First-principles data

We ran rev-vdW-DF2 on ZnMe2 adsorbed on bare RuAl(110) (coverage 1.00 per nm², intact) (remark: at best metastable, as a reacted form is lower in r2SCAN+rVV10) and found that its shortest bond from adsorbate Zn to surface Ru is 2.53 Å.
When Zn(C2H5)2F adsorbed on the Ru (0001) facet is calculated with rev-vdW-DF2 (remark: some starts fell apart, so it may be short-lived), the shortest bond from adsorbate Zn to surface Ru is 2.50 Å, the shortest bond from adsorbate C to surface Ru is 2.35 Å, the shortest bond from adsorbate F to surface Ru is 2.22 Å, the longest Zn-C bond length within the adsorbate is 2.18 Å, the C-C bond length within the adsorbate is 1.52 Å and the Zn-F bond length within the adsorbate is 1.94 Å.